1. La2FeAlO6 (R-3): r2SCAN+U ⟨μ_spin(Fe)⟩ including induced moments 5 μB
2. Sr4MnN4 (P-1): r2SCAN meta-GGA avg. Bader vol. (Sr) 20.7 Å³, avg. Bader vol. (Mn) 8.6 Å³, avg. Bader vol. (N) 18.6 Å³
3. Sr6CaMg5 (Cmmm): r2SCAN meta-GGA 450 nm reflectance 55 %, 550 nm reflectance 55 %, 633 nm reflectance 56 %, 650 nm reflectance 58 %
4. K3Ca2RhO6 (C2/m): r2SCAN meta-GGA V_zz(Ca) 3.47 ×10²¹ V/m², quadrupole asymmetry parameter for calcium 0.12, abs(C_Q) for Ca 3.43 MHz, highest nuclear quadrupole resonance frequency of calcium 0.733 MHz, V_zz(Rh) 14.5 ×10²¹ V/m², quadrupole asymmetry parameter for rhodium 0.07